Simulation summary

RhMgSb (space group F-43m) / r2SCAN / N(EF) 0.56 per eV per atom
Ca2IrCu3Ge4 (space group P-4m2) / r2SCAN / N(EF) 0.36 per eV per atom
ZnFeLa4 (space group C2/c) / r2SCAN / N(EF) 0.95 per eV per atom
AlCu4Mn (space group Cmmm) / r2SCAN / N(EF) 0.26 per eV per atom
PtNb7 (space group R-3m) / r2SCAN / N(EF) 0.58 per eV per atom
AlRuSi (space group P-1) / r2SCAN / N(EF) 0.097 per eV per atom
PtRbTeO6 (space group P312) / r2SCAN / N(EF) 0.11 per eV per atom
NiBaSbH2 (space group P63/mmc) / r2SCAN / N(EF) 0.32 per eV per atom
Sr3Cu2IrO9 (space group P-3m1) / r2SCAN / N(EF) 0.17 per eV per atom
Zn5Sr (space group Pnma) / r2SCAN / N(EF) 0.39 per eV per atom
Ga4IrNiSc2 (space group Amm2) / r2SCAN / N(EF) 0.50 per eV per atom
Mo3Sb7 (space group Im-3m) / r2SCAN / N(EF) 0.90 per eV per atom
Ni2MnNb (space group P4/mmm) / r2SCAN / N(EF) 0.42 per eV per atom
AuCuTl2Se4 (space group I-4) / r²SCAN+rVV10 / N(EF) 0.043 per eV per atom
Bi2Ti5 (space group C2/m) / r2SCAN / N(EF) 0.84 per eV per atom
AlFe3 (space group Pm-3n) / r2SCAN / N(EF) 0.50 per eV per atom